Computed values

When CdGa4As4S (R3m) is calculated with HSE, the calculated band gap is 1.24 eV.

We ran HSE on HgAu2S2 (C2/c) and found that its calculated band gap is 1.43 eV.

When CrMoO3 (R-3) is calculated with r2SCAN+U, the calculated band gap is 2.93 eV.

When Ba2PdO2Cl2 (I4/mmm) is calculated with HSEsol, the calculated band gap is 0.52 eV.